DFT results

Calculations on Bi2ThO5 (space group R-3m) with r2SCAN+rVV10 yield a density of 10.14 g/cm³, an energy above competing phases of 75 meV/atom and a cohesive energy of 5.57 eV/atom. With r2SCAN+rVV10, we obtain for KCaPO4 (space group P3m1) a density of 3.02 g/cm³, an energy above competing phases of 69 meV/atom and a cohesive energy of 5.45 eV/atom.